First-principles data

When AlCd2Ga3S8 (space group C2, monoclinic) is calculated with WC (remark: doubtful: it includes the strain energy of another functional's geometry), the enthalpy of mixing ΔH_mix from the I-4 end members CdGa2S4 and CdAl2S4 is 0.467 meV atom⁻¹.